First-principles data

According to r2SCAN+rVV10 on r2SCAN geometries, an extra Sr atom in organosilicate glass (SiCOH) with one methyl group to three Si (charge +2, Fermi level at mid-gap, mean over cells' lowest sites) (remark: not checked against measurements; the glass is a bond-switching model) has a solution energy relative to bulk Sr of -1.93 eV and a solution energy relative to a free strontium atom of -3.91 eV.
According to PBEsol on r2SCAN geometries, a single Ag impurity in organosilicate low-k glass (SiCOH) with one methyl group for each three Si (q = +2, midgap Fermi level, mean over the most stable site in each supercell) (remark: not checked against measurements; the glass is a bond-switching model) has a solution energy relative to bulk Ag of 5.99 eV and a solution energy relative to a free silver atom of 2.90 eV.
At the PBEsol on rescaled r2SCAN geometries level, C trapped at a vacancy of Zr in ZrSi2 (Cmcm) (C next to 3 Si and 1 Zr, including the vacancy's formation, C taken from CH4 with release of H2, removed Zr referred to the pure element) (remark: not checked against measurements) shows a heat of solution without zero-point correction of 6.66 eV and an E_sol incl. r2SCAN ZPE of 6.13 eV.
According to PBEsol on r2SCAN geometries, a Cd-for-N substitution in HfN (Fm-3m) (element-rich limits at μi = μi(pure element) or where a vacancy formation energy reaches zero, other compounds neglected) (remark: not checked against measurements) has a Cd impurity formation energy in the Hf-rich limit, referenced to bulk Cd of 6.89 eV and a Cd impurity formation energy in the N-rich limit, referenced to bulk Cd of 8.79 eV.
At the RPBE on r2SCAN geometries level, La on Si's site in TaSi2 (P6222) (rich limits set by the pure elements or spontaneous vacancies, ignoring other compounds) (remark: not checked against measurements) shows a La impurity formation energy in the Ta-rich limit, referenced to bulk La of 4.20 eV and a La impurity formation energy in the Si-rich limit, referenced to bulk La of 4.87 eV.
According to RPBE on r2SCAN geometries, a Ta-for-Ru substitution in RuSi (Pm-3m) (element-rich limits at μi = μi(pure element) or where a vacancy formation energy reaches zero, other compounds neglected) (remark: not checked against measurements) has a Ta impurity formation energy in the Ru-rich limit, referenced to bulk Ta of 1.04 eV and a Ta impurity formation energy in the Si-rich limit, referenced to bulk Ta of 0.57 eV.
At the DD-PBE0 on r2SCAN geometries level, amorphous Si₃N₄ with one added V atom (charge state q = 0, lowest-energy site per supercell, averaged over supercells) (remark: not checked against measurements; a learned potential made the glass; the guest binds to a flaw of the glass in some cells) shows a solution energy relative to a free vanadium atom of -3.91 eV.
According to PBEsol on r2SCAN geometries, Zn on Au's site in AuAl2 (Fm-3m) (rich limits set by the pure elements or spontaneous vacancies, ignoring other compounds) (remark: not checked against measurements) has a Zn impurity formation energy in the Au-rich limit, referenced to bulk Zn of 1.48 eV and a Zn impurity formation energy in the Al-rich limit, referenced to bulk Zn of 0.12 eV.
According to optB86b-vdW on r2SCAN geometries, a Re-for-W substitution in WSi₂ (I4/mmm) (remark: not checked against measurements; may not be converged with the cell's size) has a solution energy of Re relative to bulk Re and bulk W of 0.12 eV.
At the PBEsol on r2SCAN geometries level, an extra Ga atom in amorphous Ta2O5 (charge +3, Fermi level at mid-gap, mean over cells' lowest sites) (remark: not checked against measurements; a learned potential made the glass) shows a solution energy relative to bulk Ga of -2.16 eV and a solution energy relative to a free gallium atom of -5.22 eV.
According to PBE0-D3(BJ) on r2SCAN+rVV10 geometries, one NH3 molecule in BSG dielectric containing four boron atoms per 15 silicon atoms (represented by Si₃₀B₈O₇₂) (lowest-energy solute site in one amorphous cell, centred 2.09 Å from the nearest atom of the solute-free host, minimum solute–host separation r(N–B) = 1.65 Å) (remark: not checked against measurements; the glass is a bond-switching model) has a solution energy E_sol (gas-phase reference, negative = bound) of -1.07 eV.
According to RPBE on rescaled r2SCAN geometries, F trapped at a vacancy in Re (P6₃/mmc) (vacancy creation plus F insertion from a F₂ gas reservoir, F–Re coordination number 3) (remark: not checked against measurements) has a heat of solution without zero-point correction of 2.00 eV and an E_sol incl. r2SCAN ZPE of 2.03 eV.
At the RPBE on r2SCAN geometries level, Li at an interstitial site in Ta (P4₂/mnm) (remark: not checked against measurements) shows a solution energy of Li relative to bulk Li of 3.01 eV.
According to PBEsol on r2SCAN geometries, an In-for-C substitution in HfC (Fm-3m) (remark: not checked against measurements) has an In impurity formation energy, referenced to bulk In and diamond of 6.36 eV.
According to PBEsol on r2SCAN geometries, Re on V's site in V2N (P-31m) (remark: not checked against measurements) has a solution energy of Re relative to bulk Re and bulk V of 1.71 eV.
At the r2SCAN level, interstitial Re in ZrB2 (P6/mmm) (remark: not checked against measurements; may not be converged with the cell's size; it pushes an atom of B off its site) shows a solution energy of Re relative to bulk Re of 10.88 eV.